Computed values

When C8H14Cl2N10 (P-1) is calculated with r2SCAN+rVV10 shifted to the HSE06 gap, the photovoltaic efficiency limit of a 0.5 μm film from direct optical transitions is 3.4 %.